{"compound": "bare TiN(100) surface", "system": "reaction TiCl4 → TiCl3* + Cl* (dissociative adsorption), lateral cell area of 1.16 nm²", "method": "RPBE//r2SCAN+rVV10", "remark": "r2SCAN+rVV10 missed its lab check on barriers; a structure isn't fully relaxed", "activation barrier (from the adsorbed state) [eV]": 1.14, "transition-state energy (relative to the separated reactants) [eV]": -0.94, "reverse barrier [eV]": 0.25}
{"compound": "chlorinated α-Al2O3(0001) (terminal Cl: 5.1 per nm², bridging OH: 5.1 per nm²)", "system": "reaction O-H* + ZnEt2 → O-ZnEt* + C2H6 (first ligand exchange), lateral cell area of 1.37 nm²", "method": "RPBE//r2SCAN+rVV10", "remark": "r2SCAN+rVV10 missed its lab check on barriers; a lower path may exist", "activation barrier (from the adsorbed state) [eV]": 1.15, "transition-state energy (relative to the separated reactants) [eV]": 2.06, "reverse barrier (from an intermediate) [eV]": 3.28, "overall barrier (largest rise from any state to a later one, desorption included) [eV]": 2.06}
{"compound": "amorphous InGaZnO_x (In/Ga/Zn molar ratio 2/1/3)", "system": "In atom (bonded to 4 O; 3.23 Å from the defect) at an O vacancy (charge 0; the missing O was bonded to 3 In and 1 Zn; nearest metals In at 1.7 Å, Zn at 1.9 Å, In at 2.5 Å, In at 2.6 Å and In at 3.2 Å)", "method": "HSE06 on r2SCAN geometries", "remark": "such values missed their lab check, which had only other elements; a learned potential made the glass; includes a lasting rearrangement of the glass", "quadrupole coupling C_Q of ¹¹⁵In [MHz]": -346}
{"compound": "tetragonal SrTiO3(001) surface with SrO termination, bare to begin with, plus 5.0 adsorbed HCl per nm²", "system": "A = 1.21 nm² per surface cell", "method": "HSE06//r2SCAN+rVV10", "remark": "a rebuilt layer, which a real surface needn't reach", "highest occupied level of the slab's upper half (relative to vacuum) [eV]": -7.20, "lowest unoccupied level of the slab's upper half (relative to vacuum) [eV]": -3.61}